With RPBE//rev-vdW-DF2, we obtain for SiH4(ads) on Ru(10-15) with an initial acetylacetonate coverage of 1.8 per nm² (1.69 nm² cell, acac: acetylacetonate) (remark: the same calculation in rev-vdW-DF2 missed its lab check on clean surfaces; an adsorbed state may be short-lived; it may split as it lands) an adsorption energy, with more negative values meaning stronger binding of -2.03 eV.
With PBEsol ΔSCF on r2SCAN geometries, we obtain for a N–Si defect pair (N_C–Si_C) in 4H-CSi (4H polytype, charge +1, on the C site with 4 Si at 1.89 Å and the C site with 4 Si at 1.88 to 1.90 Å, atom: Si with 4 Si at 2.14 to 2.16 Å, part of the defect) (remark: such values missed their lab check; the frozen core may make Si's shifts 10 to 20% too large) a Si 2p core-level shift with respect to the site-averaged pristine bulk value of -2.39 eV.
Calculations on an Al–Ga defect pair (Al_Ge–Ga_Ge) in rutile GeO2 (charge 0, spin 1, about Cs symmetry, nucleus: Ge with 6 O at 1.83 to 1.95 Å, 1.95 Å from the atom with the most spin) with r2SCAN on HSE06 geometries yield a ⁷³Ge quadrupolar coupling constant of 18.7 MHz and a local spin population from Voronoi analysis of -0.009 electrons.
With r2SCAN, we obtain for a Ga atom (bonded to 4 O; 3.66 Å from the defect) at an O vacancy holding one H (charge -1; as H on metal; the missing O was bonded to 1 Ga and 3 Zn; nearest metals Zn at 1.9 Å, Zn at 2.0 Å, Ga at 2.1 Å, Zn at 2.7 Å and Ga at 2.8 Å) in a-In–Ga–Zn–O with cation ratio In:Ga:Zn = 1:3:6 (remark: not checked against measurements; a learned potential made the glass; metals trap two of the electrons, and in HSE06 such forms are almost never as stable as charge +1; without the cell's charged background, about 0.2 eV higher per unit of positive charge; with the core hole its sign may differ) an initial-state Ga 1s core-level binding energy shift relative to the Ga average in the defect-free film of -0.16 eV and an initial-state Ga 1s core-level shift (CLS) from the same atom's binding energy in the pristine structure of -0.18 eV.
Calculations on an O atom (bonded to 4 Zn; 3.00 Å from the defect) at an O vacancy (charge 0; the missing O was bonded to 1 Ga and 2 Zn; nearest metals Ga at 1.5 Å, Zn at 1.5 Å, Zn at 2.2 Å, Zn at 3.2 Å and Zn at 3.6 Å) in a-Ga-Zn-O (cation ratio Ga:Zn = 1:5) with HSE06 on r2SCAN geometries (remark: such values missed their lab check; a learned potential made the glass; the sign means little, as η is near 1) yield a NQCC C_Q for ¹⁷O of -0.91 MHz.
Calculations on Ru(CO)4 adsorbed on Ru/Si-terminated CsCl-type RuSi(110) precovered with 6.2 CH3 per nm² (0.97 nm² cell) with optB88-vdW//rev-vdW-DF2 (remark: the same calculation in rev-vdW-DF2 missed its lab check on clean surfaces; the surface itself rearranges; an adsorbed state may be short-lived) yield an adsorption energy, with more negative values meaning stronger binding of -2.58 eV.
Calculations on an O atom (bonded to 3 In and 1 Zn; 3.46 Å from the defect) at an O vacancy (charge 0; the missing O was bonded to 1 In and 2 Zn; nearest metals In at 1.2 Å, Zn at 1.8 Å, Zn at 1.8 Å, In at 3.4 Å and Zn at 3.5 Å) in a-In-Zn-O (cation ratio In:Zn = 1:1) with LAK on r2SCAN geometries (remark: such values missed their lab check; a learned potential made the glass) yield a NQCC C_Q for ¹⁷O of -2.45 MHz.
Calculations on N on an interstitial site at the Shockley partial with a 90° angle between Burgers vector and dislocation line in cubic C (#227) (Burgers vector 1/6⟨112⟩, line along ⟨110⟩, glide plane (111), core structure: glide set, with the double-period reconstruction, one defect per 10.1 Å of line) with r2SCAN yield a d_NN(N), bulk, q = 0 of 1.27 Å, a Löwdin charge of N in the bulk, charge state 0 of -0.24 e, a local magnetic moment of N in the bulk host, charge state 0 (Hirshfeld partitioning) of 0.06 μB and a V_rel in bulk (charge state 0) of 10.1 Å³.
With r2SCAN+rVV10 with spin–orbit coupling, we obtain for S-site Al in free-standing 1T-HfS2 single layer (remark: such values missed their lab check) a (2+/+) charge transition level above the VBM of 1.05 eV, a (2+/+) charge transition level below the CBM of 0.52 eV and a defect level ε(+2/+1) with respect to the vacuum level of -5.59 eV.
Calculations on a Ca–P defect pair (Ca_Ga–P_N) in wurtzite GaN (charge 0, spin 1/2, about C3v symmetry, nucleus: Ga with 3 N at 1.91 to 1.95 Å and 1 P at 2.23 Å, 2.23 Å from the atom with the most spin, mean of 3 alike) with DD-PBE0 on HSE06 geometries yield a C_Q(⁶⁹Ga) of 18.1 MHz and a local spin population from Voronoi analysis of 0.005 electrons.
Calculations on vanadium (V, which isn't a vacancy) on Ga's site in zinc-blende GaAs (F-43m) (charge -1, spin 3/2, about C3v symmetry, nucleus: As with 4 Ga at 2.44 to 2.45 Å, 6.08 Å from the atom with the most spin, mean of 3 alike) with PBEsol on HSE06 geometries (remark: the isotropic part lacks core polarization; in a test radical the isotropic part was over 25% off the all-electron value) yield a ⁷⁵As isotropic hyperfine coupling constant a_iso of 21.7 MHz and a ⁷⁵As anisotropic hyperfine constant b (A∥ = a + 2b) of -0.28 MHz.
With r2SCAN ΔSCF on r2SCAN+rVV10 geometries, we obtain for an O atom (in C4H11HfO2; bonded to C and Hf; one of 2 alike) of the adsorbed product of the step O-Hf(OEt)3* → O-HfH(OEt)2* + MeCH=O (earlier: Hf(OEt)4 monomer binds at O-H and loses OEt as EtOH) on (101) surface of α-cristobalite SiO2 with a single-silanol density of 4.9 nm⁻² (coverage 0.61 per nm²) (remark: not checked against measurements; the product may have lower forms) a core-level O 1s binding-energy shift (relative to O bonded to C and Hf in gaseous Hf(OEt)4, a mean over 4 such atoms) of 0.21 eV, an initial-state part of the O 1s shift (relative to O bonded to C and Hf in gaseous Hf(OEt)4, a mean over 4 such atoms) of 0.76 eV and a final-state (screening) part of the O 1s shift (relative to O bonded to C and Hf in gaseous Hf(OEt)4, a mean over 4 such atoms) of -0.55 eV.